When RbICl6 (space group C2/m) is calculated with PBEsol, the lattice parameter a is 8.910 Å, the unit-cell edge length b is 9.148 Å and the c is 7.268 Å.